According to r2SCAN+rVV10, TiHfB2 (#38) has a density of states N(E) averaged over approximately E_F ± 0.2 eV of 0.478 states/eV per atom, an average band velocity magnitude at E_F of 4.309 10⁵ m/s, an isotropically averaged Drude plasma energy of 4.787 eV and a ρ_0λ averaged over transport directions of 10.62 10⁻¹⁶ Ω m².
According to DFT (PBEsol), Na2CsNbO4 (#121) (under biaxial strain of -2% in the (001) plane) has an ε_s of 6.5.
At the DFT-LDA level, CuAgB2S2Se2 (C2) (+1.6% biaxial strain in the (010) plane, other dimensions held) shows a strain energy of 5.994 meV per atom and an average in-plane normal stress (+ tensile, − compressive) of 3.655 GPa.
According to EV93, HfThBr8 (#119) has a calculated band gap of 2.78 eV.
At the DFT (PBEsol) level, Sc3PTe2 (#139) (keeping the In3PTe2 lattice) shows a lowest zone-centre optic mode frequency (negative when imaginary) of 48.69 cm^-1.
According to r2SCAN meta-GGA, Mg5ZnO6 (#187) (at a pressure of 8 GPa) has an isotropic average of the lattice thermal conductivity tensor at 300 K of 39.67 W m⁻¹ K⁻¹, a 300 K lattice thermal conductivity (LTC) transverse to the c axis of 38.11 W m⁻¹ K⁻¹, a κ_L,c(300 K) of 42.80 W m⁻¹ K⁻¹ and an average κ_L at 300 K (isotopically pure) of 41.88 W m⁻¹ K⁻¹.
At the HSEsol level, MgVGe (#129) shows a density of states N(E) averaged over approximately E_F ± 0.2 eV of 0.427 states/eV per atom, a Voigt–Reuss–Hill shear modulus of 61.21 GPa, an E_Hill of 153.5 GPa, a C11 of 164.1 GPa, a C12 of 99.21 GPa and a C13 of 47.16 GPa.
At the rev-vdW-DF2 level, Al2NP (#160) shows a heat of formation of -0.77 eV/atom.
According to r2SCAN meta-GGA, HfNb2WN4 (#25) has a lattice parameter along the a axis of 2.964 Å, a b lattice parameter of 5.647 Å, a c-axis length of 5.123 Å, a ρ_calc of 11.70 g cm⁻³ and an average nearest-neighbor distance ⟨d_NN⟩ of 2.182 Å.
According to MACE-MPA-0 (machine-learned potential), MgCd2Hg2Se5 (#119) (-2.4% axial strain in the [110] direction) (remark: without LO-TO splitting) has an ω_max(Γ) of 274 cm^-1.
According to HSE03, V6Mo3ZnRu2 (Immm) has a density of states N(E) averaged over approximately E_F ± 0.4 eV of 0.471 states/eV per atom.
At the PET-OMat-S (machine-learned potential) level, W3Rh5 (#38) shows a heat of formation of -0.22 eV/atom.
According to DFT-LDA, AuCu4Sb (F-43m) has a heat of formation of 0.05 eV/atom.
At the HSE06 hybrid DFT level, RuIn3 (#136) (+1.6% axial strain in the [110] direction) shows a calculated lowest direct band-gap energy E_dir of 1.047 eV.
According to SevenNet-l3i5 (machine-learned potential), CaLuZn (I4mm) has a heat of formation of -0.15 eV/atom.
According to rMS-RPBEl, TiIr2In (P4/mmm) has a calculated band gap of 0.00 eV.